Within LAK on r²SCAN geometries, an In atom (bonded to 5 O at 2.05 to 2.37 Å) in amorphous InGaZnO$_4$ with a low mass density of 4.75 g cm⁻³ (defect-free, quenched sample 2) (remark: such values missed their lab check, which had only other elements; a learned potential made the glass) is found to have an indium-115 quadrupolar coupling C_Q of 134 MHz.

Within r2SCAN, Pt5TlP (space group P4/mmm) (r2SCAN structure) is found to have an average carrier speed at the Fermi level of 6.77 ×10⁵ m/s.

The etch step (*O)2(*SiH)SiH + HCl(g) → (*O)2SiHCl + *SiH2 (HCl breaking the Si-Si dimer bond; O inserted in two of its back bonds) on Si(100)(2×1)-H, one H atop each dimer atom (1.18 nm² cell) was studied in HSE06-D3(BJ)//r²SCAN+rVV10 (remark: r2SCAN+rVV10 missed its lab check on barriers), where its reaction barrier with respect to the adsorbed reactant equals 1.30 eV, its transition-state energy relative to the separated reactants equals 1.14 eV, its backward reaction barrier equals 2.58 eV and its max_(i<j) (E$_j$ − E$_i$) along the reaction path equals 1.30 eV.

wurtzite GaN with Nd on 33.3% of the cation sites (stress-free, one quasi-random Ga32Nd16N48 cell) was studied in r²SCAN+rVV10 (remark: not checked against measurements), where its lattice parameter a equals 3.422 angstrom and its unit-cell parameter c equals 5.446 angstrom.

Within rev-vdW-DF2, HN(CH$_3$)$_2$ on the (111) surface of rhodium (remark: this method missed its lab check on binding energies) is found to have a ΔG$_{ads}$ (harmonic approximation, 200 °C, 10 Pa) of -0.10 eV, a ΔG$_{ads}$ (harmonic approximation, 300 °C, 10 Pa) of 0.16 eV and a ΔG$_{ads}$ (harmonic approximation, 400 °C, 10 Pa) of 0.41 eV.

AlCl₃ on hydroxylated bixbyite In₂O₃(111) with 3.4 bridging OH per nm² (coverage 0.56 per nm², reacted: split into AlCl2 (on O) and Cl (on In), 1 Al-Cl bond opened) was studied in RPBE-D3//r²SCAN+rVV10 (remark: not checked against measurements; counts from the monomer, though the vapour can be largely dimers; other products may be lower), where its reactive adsorption energy relative to the gas-phase molecule (negative = exothermic) equals -3.03 eV.

Within r²SCAN+rVV10, OH on TiN(111) with θ(O) = 1 ML in the next N lattice positions and θ(H) = 1/3 ML on top of the O (coverage 1.08 per nm², reacted: split into O (on Ti) and OH2 (with OH from the surface, unbound), 1 O-H bond opened) (remark: not checked against measurements; an idealized termination; other products may be lower) is found to have a reactive adsorption energy relative to the gas-phase molecule (negative = exothermic) of -3.80 eV.

Re at the Mo(110)/TaN(0001) coincidence interface with Ta-terminated WC-type TaN (substituting on the most compressed Mo site, one solute atom per 1.05 nm², matched at 15:14 surface cells, rotated by 0.4°, TaN strained by 1.4% and -0.7%) was studied in r2SCAN (remark: not checked against measurements; an idealized interface, with no sites tried inside the TaN), where its solute segregation energy, referenced to a substitutional site in bulk Mo (negative values favour segregation) equals -0.05 eV.

Within PBEsol ΔSCF on HSE06 geometries, a Si atom (bonded to 1 H at 1.47 Å and 3 O at 1.61 to 1.66 Å; bonded to the added H; 1.6 Å into the amorphous SiO2 from the interface) at an O vacancy with added 2 H (charge +2; 1.0 Å into the amorphous SiO2 from the interface) in a stack of a-SiO$_2$-coated a-InGaZnO$_4$ (remark: atoms' shifts narrowly missed their lab check; one small model of the interface; includes a wider rearrangement of the stack; the frozen core made Si's shifts 12% too large in test molecules) is found to have a ΔBE (Si 2p, same atom, with defect minus without) of -0.05 eV, an initial-state component of the Si 2p CLS vs. the same atom in the defect-free cell of 0.06 eV and a final-state contribution to the Si 2p core-level shift relative to the same atom without the defect of -0.11 eV.

Within r²SCAN+rVV10, HNEtMe adsorbed on bare monoclinic HfO2(-111) (coverage 0.76 per nm², intact) is found to have an adsorption energy, negative when adsorption is favourable of -1.69 eV.

gaseous Si5H12⁺ (doublet, cation of: neopentasilane) was studied in ωB97X-D3(BJ), where its zero-point energy equals 2.775 eV.

Interstitial silicon (Si$_{i}$) in 3C-silicon carbide (in its lowest form at each charge) was studied in HSE06 (remark: not checked against measurements), where its min eig(P$_{ij}$), elastic dipole tensor, q = +3, E$_F$ − E$_{VBM}$ = 0 (positive for expansion) equals 11.6 eV, its elastic dipole P$_{mid}$ (intermediate eigenvalue, positive for outward expansion of the crystal), charge +3, E$_F$ = VBM equals 13.1 eV and its highest elastic dipole principal value for the defect with charge +3, Fermi level at the top of the valence band (expansion positive) equals 13.1 eV.

the CHCHCHCHC adsorbate on the Si termination of TiSi(210) (axis convention b < c < a) was studied in rev-vdW-DF2, where its d$_{min}$(C–Si), adsorbate C to surface Si equals 1.87 angstrom, its d$_{min}$(C–Ti), adsorbate C to surface Ti equals 2.01 angstrom, its maximum C–C bond distance in the adsorbate equals 1.44 angstrom and its longest C-H bond length in the adsorbate equals 1.12 angstrom.

Within r²SCAN + defect scattering theory, off-center substitutional N at the Mo site in pentamolybdenum trisilicide (space group I4/mcm) (the 16k Mo site) (remark: not checked against measurements; another form has nearly the same energy) is found to have an orientationally averaged specific residual resistivity (dilute limit) of 54.0 μΩ cm per at.%, an a-axis residual resistivity per atomic percent in the dilute limit of 50.0 μΩ cm per at.% and a c-axis residual resistivity per atomic percent in the dilute limit of 61.9 μΩ cm per at.%.

the gas-phase dissociative ionization e⁻ + AlMe3(PH3) → AlMe3⁺ + PH3 + 2 e⁻ was studied in ωB97M-V//ωB97X-D3(BJ) (remark: not checked against measurements), where its thermochemical threshold at 0 K equals 9.26 eV.

Within r²SCAN+rVV10, InEt3 adsorbed on α-cristobalite SiO2(101) with 4.9 single silanols per nm² (coverage 0.61 per nm², intact) (remark: this method missed its lab check) is found to have an adsorption energy, negative when adsorption is favourable of -1.04 eV.

Within r²SCAN on HSE06 geometries, an arsenic substitutional on zirconium (As$_{Zr}$) in monoclinic zirconia (charge 0, spin 1/2, about C1 symmetry, nucleus: O with 1 As at 1.81 Å and 2 Zr at 2.16 to 2.21 Å, 1.81 Å from the atom with the most spin) (remark: this charge is never the stable one; in a test radical the isotropic part was over 25% off the all-electron value) is found to have a ¹⁷O Fermi contact term of -48.9 MHz and an electron–nuclear dipolar coupling constant T for ¹⁷O (A∥ = A$_{iso}$ + 2T) of -21.7 MHz.

a free pair of neutral oxygen and iron atoms (lowest electronic state found, relative to the separate atoms) was studied in scalar-relativistic Hartree-Fock (remark: not checked against measurements), where its interatomic potential energy U(r) at r = 0.125 Å equals 10144.4 eV, its interatomic potential energy U(r) at r = 0.15 Å equals 7355.6 eV, its interatomic potential energy U(r) at r = 0.2 Å equals 4182.8 eV, its interatomic potential energy U(r) at r = 0.25 Å equals 2582.6 eV, its interatomic potential energy U(r) at r = 0.3 Å equals 1709.9 eV and its interatomic potential energy U(r) at r = 0.35 Å equals 1192.9 eV.

the gas-phase dissociative electron attachment e⁻ + AlMe(OMe) → AlMe + OCH3⁻ was studied in B2GP-PLYP-D3(BJ)//ωB97X-D3(BJ) (remark: not checked against measurements), where its thermochemical threshold at 0 K equals 1.93 eV.

Within PBEsol, the perovskite compound BaTiO$_3$ ((001) film clamped to the lattice of SrVO3, space group P4mm) (remark: not checked against measurements) is found to have an energy cost of straining the stress-free cell of 163.4 meV per formula unit, a mean in-plane stress σ$_∥$ (tension positive) of -9.7 GPa and a biaxial strain ε (ε > 0 for tension) of -4.50 %.

the interfacial boron interstitial in coincidence-matched Al$_3$Sc(111)/TiN(111) with the TiN slab terminated by N (one solute atom per 0.87 nm², matched at 1:4 surface cells, rotated by 0°, TiN strained by -3.4% and -3.4%) was studied in RPBE (remark: the same calculation in r2SCAN missed its lab check; an idealized interface, with no sites tried inside the TiN; the conductor would break within itself first), where its Rice-Wang strengthening energy per solute atom (positive = strengthening, negative = embrittling), solute remaining on the TiN surface equals -3.82 eV.

An ordered monolayer of the carboxylic acid C19H38O2 (R-COOH → RCOO* + ½ H2, R = octadecyl) on pristine (111) facet of Cu (4.55 molecules per nm², 1 per cell) was studied in rev-vdW-DF2 (remark: this kind of calculation missed its lab check; such tilts were far too large), where its inclination of the molecular tails to the surface normal equals 40 °.

Within r²SCAN+rVV10, the band of the antisymmetric C-H stretch of CH3 bonded to N (the higher in wavenumber of 2 such; 2 modes per cell) at the reacting site after the step N-H* + Hf(NEtMe)4 → N-Hf(NEtMe)3* + HNEtMe on AlN(10-10), with one NH2 on each top Al and one H on each top N (0.9 nm² cell) (remark: not checked against measurements; noisy force constants; the product may have lower forms) is found to have an IR intensity per cell from the dynamic dipole normal to the surface of 2.0 km/mol.

Within r2SCAN, wurtzite AlN co-doped with Zn (16.7% of cation sites) and Zr (16.7% of cation sites) ((0001) film at +2% biaxial strain, one quasi-random Al32Zn8Zr8N48 cell, single domain) (remark: not checked against measurements) is found to have a piezoelectric tensor element e33 of 2.57 C/m², a piezoelectric tensor element e31 of -0.50 C/m², a piezoelectric tensor element e15 of -0.16 C/m² and an e31,f piezoelectric coefficient of a substrate-clamped film of -1.82 C/m².

Within r2SCAN, a Zn atom (bonded to 4 O and 1 H; to 4 O without the defect; 2.01 Å from the defect) at interstitial H (charge -1; as H on metal; nearest metals In at 1.9 Å, Zn at 2.0 Å, In at 2.0 Å, Ga at 3.2 Å and In at 3.5 Å) in amorphous phase of In-Ga-Zn-O with 4:1:1 cation stoichiometry (remark: not checked against measurements; a learned potential made the glass; usually not the lowest form at this charge; without the cell's charged background, about 0.2 eV higher per unit of positive charge; with the core hole its sign may differ) is found to have an initial-state Zn 1s core-level binding energy shift relative to the Zn average in the defect-free film of -0.03 eV and a defect-induced initial-state shift in the Zn 1s binding energy of the same atom of 0.01 eV.

An In atom (neighbours O at 2.16, 2.29, 2.32, 2.39 and 2.52 Å; nearest metal Ga at 3.06 Å; 2.62 Å from the defect) with the most spin in its sphere at an O vacancy (charge +1; the missing O was bonded to 1 In, 1 Ga and 1 Zn; nearest metals Ga at 1.9 Å, Zn at 2.0 Å, In at 2.6 Å, In at 3.1 Å and Ga at 3.4 Å) in amorphous phase of In-Ga-Zn-O with 1:2:1 cation stoichiometry was studied in LAK on r²SCAN geometries (remark: a learned potential made the glass; this form is never the stable one in HSE06), where its s-channel spin population in the atom's projector augmented-wave sphere equals 0.234 electrons, its atomic p spin population (PAW sphere) equals 0.069 electrons and its atomic d spin population ρ$_d$ within the PAW radius equals -0.004 electrons.

Within PBEsol ΔSCF on r²SCAN+rVV10 geometries, an O atom (in CH3O3S; bonded to S, and to Al of the surface; accepting an H bond from O) of the adsorbed product of the step OH* + MeSO3H → O3SMe* + H2O on α-Al$_2$O$_3$ (0001) (hydroxylated, bridging OH: 15.3 nm⁻²) (coverage 0.73 per nm²) (remark: its lab check passed, but had no case like this; the product may have lower forms) is found to have an O 1s core-electron binding energy (CEBE) from the adsorbate-free substrate's vacuum level on a scale anchored to one measured line of 536.57 eV and a binding energy offset of the oxygen 1s photoemission peak from the substrate's own peak of 2.23 eV.

Within LAK on r²SCAN geometries, an O atom (bonded to 3 In; 3.92 Å from the defect) at interstitial H (charge +1; as a hydroxyl; nearest metals In at 2.4 Å, Ga at 2.7 Å, In at 2.7 Å, In at 2.8 Å and In at 2.9 Å) in non-crystalline In-Ga oxide of metal composition In:Ga = 3:1 (remark: such values missed their lab check; a learned potential made the glass) is found to have a ¹⁷O QCC (C_Q) of 3.85 MHz.

One NO molecule in amorphous organosilicate dielectric (SiCOH) averaging 0.67 methyl groups per silicon atom (simulated as Si$_{27}$C$_{18}$O$_{45}$H$_{54}$) (at one cell's lowest site, centred 2.84 Å from the nearest atom of the undisturbed glass, closest contact N to H 2.65 Å) was studied in r²SCAN+rVV10 (remark: not checked against measurements; the glass is a bond-switching model; the search can miss sites where the gas takes an electron or reacts), where its incorporation energy E$_{inc}$ (free-gas reference, negative means bound) equals -0.33 eV and its zero-point energy correction to the solution energy equals 0.02 eV.

Within HSE06//r²SCAN+rVV10, the GaN(0001) surface precovered with 3/4 ML OH and 1/4 ML H$_2$O atop Ga, with 7.6 HF per nm² then adsorbed (1.05 nm² cell) (remark: a rebuilt layer, which a real surface needn't reach; the polar slab has an unscreened field; the starting surface has a lower form) is found to have a vacuum level shift relative to the unmodified surface, referenced to the electrostatic potential deep in the slab of 0.88 eV.

A Ga atom (neighbours O at 1.88, 1.88 and 1.88 Å; nearest metal Ga at 3.01 Å; 2.19 Å from the defect) with the most spin in its sphere at an O vacancy (charge +1; the missing O was bonded to 2 Ga and 1 Zn; nearest metals Ga at 1.8 Å, Zn at 2.1 Å, Ga at 2.2 Å, Zn at 2.8 Å and Ga at 3.2 Å) in amorphous phase of In-Ga-Zn-O with 2:3:1 cation stoichiometry was studied in r2SCAN (remark: not checked against measurements; a learned potential made the glass; it may ionize in a larger cell; this method's Ga and In couplings were 30 to 70% too small in two measured radicals; the isotropic part lacks core polarization; this form is never the stable one in HSE06), where its isotropic hyperfine coupling a$_{iso}$ of gallium-69 equals 2655 MHz, its ⁶⁹Ga hyperfine tensor principal component with the smallest absolute value equals 2595 MHz, its gallium-69 principal hyperfine parameter A of intermediate magnitude equals 2597 MHz and its ⁶⁹Ga hyperfine principal value (largest in magnitude) equals 2772 MHz.

Within PBE0-D3(BJ)//ωB97X-D3(BJ), electron-impact dissociative attachment of BH$_2$(NCO) gas forming BH(NCO) and H⁻ (remark: not checked against measurements) is found to have a thermochemical threshold at 0 K of 3.58 eV.